Simulation summary

CCSD(T)//ωB97X-D3(BJ) gives the gas-phase dissociation SiH2(nPr) → SiH2 + nPr (remark: not checked against measurements) a bond dissociation energy D_0 of 2.60 eV. B2GP-PLYP-D3(BJ)//ωB97X-D3(BJ) predicts that the gas-phase dissociation nPrSH → C2H5 + CH2SH (parent molecule: 1-propanethiol) (remark: not checked against measurements) has a bond dissociation energy D_0 of 3.40 eV.